Calculated properties

[scalar-relativistic MP2] neutral He atom interacting with a neutral Xe atom in vacuum, lowest electronic state found, head-on collision, by centre-of-mass energy (remark: the same calculation in r2SCAN missed its lab check on noble gases' repulsion below 80 eV): classical turning point at 1 eV = 2.144 Å, classical turning point at 3 eV = 1.806 Å, classical turning point at 10 eV = 1.405 Å, classical turning point at 30 eV = 1.030 Å, classical turning point at 100 eV = 0.717 Å, classical turning point at 300 eV = 0.4856 Å
[scalar-relativistic r2SCAN] an isolated pair of neutral K and Te atoms, lowest electronic state found, head-on collision, by centre-of-mass energy (remark: not checked against measurements): classical turning point at 1 eV = 2.181 Å, classical turning point at 3 eV = 2.039 Å, classical turning point at 10 eV = 1.773 Å, classical turning point at 30 eV = 1.473 Å, classical turning point at 100 eV = 1.153 Å, classical turning point at 300 eV = 0.860 Å
[scalar-relativistic CCSD(T)] neutral He atom interacting with a neutral Rb atom in vacuum, lowest electronic state found, head-on collision, by centre-of-mass energy (remark: not checked against measurements): classical turning point at 1000 eV = 0.2452 Å, classical turning point at 3000 eV = 0.1396 Å
[scalar-relativistic CCSD(T)] an isolated pair of neutral Ba and Pt atoms, lowest electronic state found, head-on collision, by centre-of-mass energy (remark: not checked against measurements; less sure, as one determinant describes the pair poorly): classical turning point at 1000 eV = 0.776 Å
[scalar-relativistic MP2] neutral Cl atom interacting with a neutral Ni atom in vacuum, lowest electronic state found, head-on collision, by centre-of-mass energy (remark: not checked against measurements): classical turning point at 1 eV = 1.513 Å, classical turning point at 3 eV = 1.453 Å, classical turning point at 10 eV = 1.315 Å, classical turning point at 30 eV = 1.123 Å, classical turning point at 100 eV = 0.882 Å, classical turning point at 300 eV = 0.686 Å
[scalar-relativistic LDA] an isolated pair of neutral Cu and Ga atoms, lowest electronic state found, head-on collision, by centre-of-mass energy (remark: not checked against measurements): classical turning point at 1000 eV = 0.553 Å, classical turning point at 3000 eV = 0.3889 Å
[scalar-relativistic PBE0] an isolated pair of neutral Rh and Au atoms, lowest electronic state found, head-on collision, by centre-of-mass energy (remark: not checked against measurements): classical turning point at 1000 eV = 0.741 Å, classical turning point at 3000 eV = 0.544 Å
[scalar-relativistic ωB97M-V] neutral Co atom interacting with a neutral Re atom in vacuum, lowest electronic state found, head-on collision, by centre-of-mass energy (remark: not checked against measurements): classical turning point at 300 eV = 0.849 Å, classical turning point at 1000 eV = 0.644 Å, classical turning point at 3000 eV = 0.469 Å
[scalar-relativistic r2SCAN] neutral Rh atom interacting with a neutral Bi atom in vacuum, lowest electronic state found, head-on collision, by centre-of-mass energy (remark: not checked against measurements): classical turning point at 300 eV = 1.013 Å, classical turning point at 1000 eV = 0.759 Å, classical turning point at 3000 eV = 0.557 Å
[scalar-relativistic PBE0] an isolated pair of neutral Si and Pt atoms, lowest electronic state found, head-on collision, by centre-of-mass energy (remark: not checked against measurements; lacks spin-orbit coupling, which matters here): classical turning point at 1 eV = 1.601 Å, classical turning point at 3 eV = 1.554 Å, classical turning point at 10 eV = 1.441 Å, classical turning point at 30 eV = 1.272 Å, classical turning point at 100 eV = 1.038 Å, classical turning point at 300 eV = 0.809 Å
[scalar-relativistic MP2] an isolated pair of neutral Fe and Tc atoms, lowest electronic state found, head-on collision, by centre-of-mass energy (remark: not checked against measurements; far from CCSD(T), as second order isn't enough): classical turning point at 3 eV = 1.374 Å, classical turning point at 10 eV = 1.308 Å, classical turning point at 30 eV = 1.187 Å
[scalar-relativistic LDA] neutral F atom interacting with a neutral Hg atom in vacuum, lowest electronic state found, head-on collision, by centre-of-mass energy (remark: not checked against measurements): classical turning point at 1 eV = 1.578 Å, classical turning point at 3 eV = 1.509 Å, classical turning point at 10 eV = 1.369 Å, classical turning point at 30 eV = 1.188 Å, classical turning point at 100 eV = 0.951 Å, classical turning point at 300 eV = 0.729 Å
[scalar-relativistic Hartree-Fock] neutral Kr atom interacting with a neutral Ta atom in vacuum, lowest electronic state found, head-on collision, by centre-of-mass energy (remark: not checked against measurements): classical turning point at 300 eV = 0.932 Å, classical turning point at 1000 eV = 0.683 Å, classical turning point at 3000 eV = 0.505 Å
[scalar-relativistic ωB97M-V] neutral Ne atom interacting with a neutral Mg atom in vacuum, lowest electronic state found, head-on collision, by centre-of-mass energy (remark: not checked against measurements): classical turning point at 1000 eV = 0.3266 Å, classical turning point at 3000 eV = 0.1946 Å
[scalar-relativistic LDA] an isolated pair of neutral Al and Ir atoms, lowest electronic state found, head-on collision, by centre-of-mass energy (remark: not checked against measurements): classical turning point at 300 eV = 0.789 Å, classical turning point at 1000 eV = 0.559 Å, classical turning point at 3000 eV = 0.390 Å
[scalar-relativistic Hartree-Fock] neutral Ge atom interacting with a neutral Lu atom in vacuum, lowest electronic state found, head-on collision, by centre-of-mass energy (remark: not checked against measurements): classical turning point at 1000 eV = 0.660 Å, classical turning point at 3000 eV = 0.4834 Å
[scalar-relativistic ωB97M-V] an isolated pair of neutral Pd and Sn atoms, lowest electronic state found, head-on collision, by centre-of-mass energy (remark: not checked against measurements): classical turning point at 1000 eV = 0.712 Å, classical turning point at 3000 eV = 0.515 Å
[scalar-relativistic r2SCAN] neutral S atom interacting with a neutral Cu atom in vacuum, lowest electronic state found, head-on collision, by centre-of-mass energy (remark: not checked against measurements): classical turning point at 1 eV = 1.537 Å, classical turning point at 3 eV = 1.471 Å, classical turning point at 10 eV = 1.329 Å, classical turning point at 30 eV = 1.132 Å, classical turning point at 100 eV = 0.885 Å, classical turning point at 300 eV = 0.687 Å
[scalar-relativistic r2SCAN] neutral B atom interacting with a neutral Ti atom in vacuum, lowest electronic state found, head-on collision, by centre-of-mass energy (remark: not checked against measurements): classical turning point at 300 eV = 0.4956 Å, classical turning point at 1000 eV = 0.3065 Å, classical turning point at 3000 eV = 0.1824 Å
[scalar-relativistic Hartree-Fock] neutral Li atom interacting with a neutral Pt atom in vacuum, lowest electronic state found, head-on collision, by centre-of-mass energy (remark: not checked against measurements; lacks spin-orbit coupling, which matters here): classical turning point at 1 eV = 1.668 Å, classical turning point at 3 eV = 1.531 Å, classical turning point at 10 eV = 1.238 Å, classical turning point at 30 eV = 0.993 Å, classical turning point at 100 eV = 0.745 Å
[scalar-relativistic r2SCAN] neutral Li atom interacting with a neutral Ge atom in vacuum, lowest electronic state found, head-on collision, by centre-of-mass energy (remark: not checked against measurements): classical turning point at 1 eV = 1.633 Å, classical turning point at 3 eV = 1.492 Å, classical turning point at 10 eV = 1.196 Å, classical turning point at 30 eV = 0.908 Å, classical turning point at 100 eV = 0.653 Å, classical turning point at 300 eV = 0.4498 Å
[scalar-relativistic r2SCAN] neutral S atom interacting with a neutral Tl atom in vacuum, lowest electronic state found, head-on collision, by centre-of-mass energy (remark: not checked against measurements; lacks spin-orbit coupling, which matters here): classical turning point at 1 eV = 1.809 Å, classical turning point at 3 eV = 1.733 Å, classical turning point at 10 eV = 1.576 Å, classical turning point at 30 eV = 1.362 Å, classical turning point at 100 eV = 1.087 Å
[scalar-relativistic ωB97M-V] neutral Ni atom interacting with a neutral Zn atom in vacuum, lowest electronic state found, head-on collision, by centre-of-mass energy (remark: not checked against measurements): classical turning point at 1 eV = 1.871 Å, classical turning point at 3 eV = 1.706 Å, classical turning point at 10 eV = 1.466 Å, classical turning point at 30 eV = 1.235 Å, classical turning point at 100 eV = 0.982 Å, classical turning point at 300 eV = 0.763 Å
[scalar-relativistic Hartree-Fock] an isolated pair of neutral Ca and Se atoms, lowest electronic state found, head-on collision, by centre-of-mass energy (remark: not checked against measurements): classical turning point at 1000 eV = 0.536 Å, classical turning point at 3000 eV = 0.3671 Å